{"compound": "HfSeS", "space_group": "No. 156", "method": "r²SCAN+D4", "shear modulus [GPa]": 23, "Young's modulus [GPa]": 56}
{"compound": "Ge2As2Te5", "space_group": "P-3m1", "method": "r²SCAN+D4", "shear modulus [GPa]": 27, "Young's modulus [GPa]": 66}
{"compound": "ZrFeAl", "space_group": "No. 38", "method": "DFT (r2SCAN)", "shear modulus [GPa]": 78, "Young's modulus [GPa]": 193}
{"compound": "ordered CdTe₀.₅Se₀.₅", "space_group": "No. 115", "method": "r²SCAN+rVV10", "shear modulus [GPa]": 14, "Young's modulus [GPa]": 38}